Simulation summary

When GaZr3 in P63/mmc, hexagonal is calculated with TPSS, the formation energy from the elements is -0.3 eV per atom.
We ran HSE06 on Ca2Si in Fm-3m (+4.5% uniaxial strain along [001], other dimensions held) and found that its calculated smallest direct gap is 0.976 eV. In experiments on unstrained Ca2Si (Pnma), the band gap is 0.9 eV (298 K, from conductivity slope or optical absorption edge, not stated which).